DFT results

* crystalline InGaZnO4 (R3m) at a substitutional Zr doping level of 1.4×10²¹/cm³ (Zn-site fraction 11.1%), Ga/Zn layer-ordered crystal, periodic neutral dopants, pristine r2SCAN cell, no SOC: LAK on r2SCAN geometries (remark: not checked against measurements) scattering potential of the dopant for conduction electrons (product of cell volume and r.m.s. matrix element, wave vector change 0.73 Å⁻¹, 1.51 eV from the band edge) 5 eV Å³
* SiGe (F-43m) with Pb on 3.12% of the Si sites (7.3×10²⁰ cm⁻³), ordered alloy, periodic array of neutral dopants, at the undoped r2SCAN lattice, no spin-orbit coupling: LAK on r2SCAN geometries (remark: not checked against measurements) scattering potential of the dopant for conduction electrons (product of cell volume and r.m.s. matrix element, wave vector change 0.57 Å⁻¹, 0.04 eV from the band edge) 44 eV Å³
* Ge (Fd-3m) with C on 1.56% of the Ge sites (6.8×10²⁰ cm⁻³), periodic array of neutral dopants, at the undoped r2SCAN lattice, no spin-orbit coupling, conduction band edge taken at L: LAK on r2SCAN geometries (remark: not checked against measurements) scattering potential of the dopant for conduction electrons (product of cell volume and r.m.s. matrix element, wave vector change 0.96 Å⁻¹, 0.02 eV from the band edge) 230 eV Å³
* diamond-structure Ge (Fd-3m) in which Sb replaces 0.463% of the atoms (N_Sb = 2.0×10²⁰ cm⁻³), neutral dopants in a periodic supercell, undoped r2SCAN lattice parameters, without SOC, CBM taken at L: TASK on r2SCAN geometries (remark: not checked against measurements) scattering potential of the dopant for conduction electrons (product of cell volume and r.m.s. matrix element, wave vector change 1.11 Å⁻¹, 0.03 eV from the band edge) 22 eV Å³
* crystalline InGaZnO4 (R3m) at a substitutional Zr doping level of 3.1×10²¹/cm³ (Zn-site fraction 25%), Ga/Zn layer-ordered crystal, periodic neutral dopants, pristine r2SCAN cell, no SOC: HSE06 on r2SCAN geometries (remark: not checked against measurements) scattering potential of the dopant for conduction electrons (product of cell volume and r.m.s. matrix element, wave vector change 1.12 Å⁻¹, 2.69 eV from the band edge) 31 eV Å³
* heavily Y-doped In2O3 (Ia-3) with 3.12% substitution on the In sublattice (9.5×10²⁰ cm⁻³), r2SCAN cell dimensions of the dopant-free crystal, periodic neutral dopants on 6-coordinate sites with O ligands, local point group 2, spin-orbit effects excluded: TASK on r2SCAN geometries (remark: not checked against measurements; another form is close in energy, and other methods may prefer it) scattering potential of the dopant for conduction electrons (product of cell volume and r.m.s. matrix element, wave vector change 0.62 Å⁻¹, 1.21 eV from the band edge) 60 eV Å³
* SnO2 (P42/mnm) at a substitutional H doping level of 5.7×10²⁰/cm³ (1.04% of O positions), periodic dopants in the neutral charge state, lattice vectors of the r2SCAN-relaxed undoped host, spin-orbit effects omitted: DFT (r2SCAN) (remark: not checked against measurements) scattering potential of the dopant for conduction electrons (product of cell volume and r.m.s. matrix element, wave vector change 0.57 Å⁻¹, 1.07 eV from the band edge) 210 eV Å³
* 3C-SiC (F-43m) with P on 6.25% of the C sites (3.0×10²¹ cm⁻³), periodic array of neutral dopants, at the undoped r2SCAN lattice, no spin-orbit coupling: TASK on r2SCAN geometries (remark: not checked against measurements) scattering potential of the dopant for conduction electrons (product of cell volume and r.m.s. matrix element, wave vector change 1.44 Å⁻¹, 0.00 eV from the band edge) 73 eV Å³
* SnO2 (P42/mnm) with Nb on 3.12% of the Sn sites (8.6×10²⁰ cm⁻³), periodic array of neutral dopants, at the undoped r2SCAN lattice, no spin-orbit coupling: LAK on r2SCAN geometries (remark: not checked against measurements; dopant states pin the Fermi level, so the carrier count is an estimate) scattering potential of the dopant for conduction electrons (product of cell volume and r.m.s. matrix element, wave vector change 0.66 Å⁻¹, 1.28 eV from the band edge) 80 eV Å³
* C2/m β-Ga2O3 with 4.17% Ti-for-Ga substitution (1.6×10²¹ dopants per cm³), ordered array of neutral impurities, 6 nearest-neighbor O, pure host's r2SCAN lattice, local symmetry Cs, spin-orbit coupling neglected: LAK on r2SCAN geometries (remark: not checked against measurements; dopant states pin the Fermi level, so the carrier count is an estimate) scattering potential of the dopant for conduction electrons (product of cell volume and r.m.s. matrix element, wave vector change 0.67 Å⁻¹, 1.21 eV from the band edge) 42 eV Å³
* GaN:S (P6₃mc) with [S] = 9.2×10²⁰ cm⁻³ (2.08% of N sites), periodic dopants in the neutral charge state, lattice vectors of the r2SCAN-relaxed undoped host, spin-orbit effects omitted: LAK on r2SCAN geometries (remark: not checked against measurements) scattering potential of the dopant for conduction electrons (product of cell volume and r.m.s. matrix element, wave vector change 0.61 Å⁻¹, 1.21 eV from the band edge) 37 eV Å³
* diamond-structure Si (Fd-3m) in which As replaces 0.463% of the atoms (N_As = 2.3×10²⁰ cm⁻³), periodic dopants in the neutral charge state, lattice vectors of the r2SCAN-relaxed undoped host, spin-orbit effects omitted: DFT (r2SCAN) (remark: not checked against measurements) scattering potential of the dopant for conduction electrons (product of cell volume and r.m.s. matrix element, wave vector change 0.39 Å⁻¹, 0.00 eV from the band edge) 43 eV Å³
* heavily Sc-doped In2O3 (Ia-3) with 3.12% substitution on the In sublattice (9.5×10²⁰ cm⁻³), r2SCAN cell dimensions of the dopant-free crystal, periodic neutral dopants on 6-coordinate sites with O ligands, local point group 2, spin-orbit effects excluded: DFT (r2SCAN) (remark: not checked against measurements; another form is close in energy, and other methods may prefer it) scattering potential of the dopant for conduction electrons (product of cell volume and r.m.s. matrix element, wave vector change 0.62 Å⁻¹, 1.21 eV from the band edge) 51 eV Å³
* crystalline InGaZnO4 (R3m) at a substitutional S doping level of 3.1×10²¹/cm³ (O-site fraction 6.25%), crystal with Ga and Zn in separate layers, periodic array of neutral dopants, site beside 1 Ga and 3 Zn, at the undoped r2SCAN lattice, site symmetry 3m, no spin-orbit coupling: TASK on r2SCAN geometries (remark: not checked against measurements; another form is close in energy, and other methods may prefer it) scattering potential of the dopant for conduction electrons (product of cell volume and r.m.s. matrix element, wave vector change 1.12 Å⁻¹, 2.69 eV from the band edge) 38 eV Å³
* crystalline InGaZnO4 (R3m) at a substitutional W doping level of 1.4×10²¹/cm³ (In-site fraction 11.1%), crystalline, separate Ga and Zn layers, periodic dopants (q = 0, site sym. m), undoped r2SCAN cell, w/o SOC: TASK on r2SCAN geometries (remark: not checked against measurements; dopant states pin the Fermi level, so the carrier count is an estimate) scattering potential of the dopant for conduction electrons (product of cell volume and r.m.s. matrix element, wave vector change 0.73 Å⁻¹, 1.51 eV from the band edge) 52 eV Å³
* C2/m β-Ga2O3 with 2.78% S-for-O substitution (1.6×10²¹ dopants per cm³), periodic array of neutral dopants, site beside 3 Ga (1 of them tetrahedral), at the undoped r2SCAN lattice, no spin-orbit coupling: HSE06 on r2SCAN geometries (remark: not checked against measurements) scattering potential of the dopant for conduction electrons (product of cell volume and r.m.s. matrix element, wave vector change 0.67 Å⁻¹, 1.21 eV from the band edge) 14 eV Å³
* Sn-doped 3C-SiC (F-43m) with 3.12% of the C sites substituted (1.5×10²¹ cm⁻³), periodic dopants in the neutral charge state, lattice vectors of the r2SCAN-relaxed undoped host, spin-orbit effects omitted: LAK on r2SCAN geometries (remark: not checked against measurements) scattering potential of the dopant for conduction electrons (product of cell volume and r.m.s. matrix element, wave vector change 1.44 Å⁻¹, 0.00 eV from the band edge) 110 eV Å³
* diamond-structure Si (Fd-3m) in which Te replaces 0.781% of the atoms (N_Te = 3.9×10²⁰ cm⁻³), periodic dopants in the neutral charge state, lattice vectors of the r2SCAN-relaxed undoped host, spin-orbit effects omitted: HSE06 on r2SCAN geometries (remark: not checked against measurements) scattering potential of the dopant for conduction electrons (product of cell volume and r.m.s. matrix element, wave vector change 0.58 Å⁻¹, 0.04 eV from the band edge) 48 eV Å³
* Se-doped ZnO (P63mc, 6.25% of O sites substituted, 2.6×10²¹ cm⁻³), periodic dopants in the neutral charge state, lattice vectors of the r2SCAN-relaxed undoped host, spin-orbit effects omitted: TASK on r2SCAN geometries (remark: not checked against measurements) scattering potential of the dopant for conduction electrons (product of cell volume and r.m.s. matrix element, wave vector change 0.60 Å⁻¹, 1.05 eV from the band edge) 57 eV Å³
* Si3Ge:P (host space group P-4m2, [P] = 2.5×10²⁰ cm⁻³, 2.08% of Ge sites), ordered alloy, periodically repeated neutral dopants, lattice constants fixed at the undoped r2SCAN values, no SOC: TASK on r2SCAN geometries (remark: not checked against measurements) scattering potential of the dopant for conduction electrons (product of cell volume and r.m.s. matrix element, wave vector change 0.38 Å⁻¹, 0.18 eV from the band edge) 69 eV Å³
* ZnO:Hf (P6₃mc) with [Hf] = 8.8×10²⁰ cm⁻³ (2.08% of Zn sites), periodic dopants in the neutral charge state, lattice vectors of the r2SCAN-relaxed undoped host, spin-orbit effects omitted: LAK on r2SCAN geometries (remark: not checked against measurements) scattering potential of the dopant for conduction electrons (product of cell volume and r.m.s. matrix element, wave vector change 0.60 Å⁻¹, 1.05 eV from the band edge) 22 eV Å³
* Mo-doped ZnO (P63mc, 6.25% of Zn sites substituted, 2.6×10²¹ cm⁻³), periodic dopants in the neutral charge state, lattice vectors of the r2SCAN-relaxed undoped host, spin-orbit effects omitted: DFT (r2SCAN) (remark: not checked against measurements) scattering potential of the dopant for conduction electrons (product of cell volume and r.m.s. matrix element, wave vector change 0.60 Å⁻¹, 1.05 eV from the band edge) 16 eV Å³
* InGaZnO4 (R3m) with [Be_Zn] = 7.7×10²⁰ cm⁻³ (6.25% of all Zn sites), Ga/Zn layer-ordered crystal, periodic neutral dopants, pristine r2SCAN cell, no SOC: DFT (r2SCAN) (remark: not checked against measurements) scattering potential of the dopant for conduction electrons (product of cell volume and r.m.s. matrix element, wave vector change 0.60 Å⁻¹, 1.09 eV from the band edge) 18 eV Å³
* Si3Ge (P-4m2) with P on 3.12% of the Ge sites (3.8×10²⁰ cm⁻³), ordered alloy, periodic array of neutral dopants, at the undoped r2SCAN lattice, no spin-orbit coupling: HSE06 on r2SCAN geometries (remark: not checked against measurements) scattering potential of the dopant for conduction electrons (product of cell volume and r.m.s. matrix element, wave vector change 0.57 Å⁻¹, 0.21 eV from the band edge) 9 eV Å³